Calculated properties

At the r2SCAN level, CuGe$_{3}$Sc$_{2}$ (P$\bar{6}$m2, no. 187) shows a density ρ of 5.955 g/cm³, an average nearest-neighbor distance of 2.624 Å, a unit-cell edge length a of 4.260 Å, a unit-cell parameter c of 6.589 Å and a mean radius of the first coordination shell around the germanium site of 2.698 Å. According to PET-MAD-S 1.6+D3(BJ) (machine-learned potential), AgCaITe (R$\bar{3}$m, no. 166) (remark: without LO-TO splitting) has a maximum zone-center phonon frequency (no LO-TO splitting) of 216 cm^-1.